First-principles data

PtCoAl (space group P3m1) | r2SCAN+rVV10 | net moment: 0.48 μB/atom
PtNi₂ (space group P2/m), (001)-plane biaxial strain: +0.5% | PBEsol | net moment: 0.54 μB/atom
AlMoCo₆ (space group P4/mmm) | PBEsol | net moment: 0.07 μB/atom
Nb2WMoO8 (space group C2/m), +0.8% biaxial strain in the (100) plane | PBE | net moment: 0.08 μB/atom
VFe₃N (space group Pm-3m) | PBEsol (remark: doubtful) | net moment: 0.29 μB/atom
Sr₂Ni₄Cu₂P₅ (space group I4/mmm) | PBE | net moment: 0.00 μB/atom
Sr₄LaMn₅O₁₃ (space group Pm) | r2SCAN | net moment: 0.87 μB/atom
TiMnS₄ (space group P2₁/c) | LDA | net moment: 0.24 μB/atom
CrNbS₄ (space group Cmmm), (001)-plane biaxial strain: -0.75% | PBEsol | net moment: 0.41 μB/atom
TaCo (space group Pm-3m) | PBEsol | net moment: 0.00 μB/atom
Co₂Ge (dicobalt germanide) (space group Pnma), (010)-plane biaxial strain: +2% | vdW-DF2 | net moment: 0.36 μB/atom
Li₅V₂O₆ (space group Cc) | r2SCAN | net moment: 0.00 μB/atom
Li₂Mn₂Nb₂O₉ (space group C2/c) | PBE+U | net moment: 0.53 μB/atom
YPb₂Mn₃O₈ (space group P4/mmm) | PBE+U | net moment: 0.86 μB/atom
CrNbTe₄, two-dimensional structure | PBE | net moment: 0.41 μB/atom
Fe₂Al₂As₂O₉ (space group Pbam) | r2SCAN | net moment: 0.00 μB/atom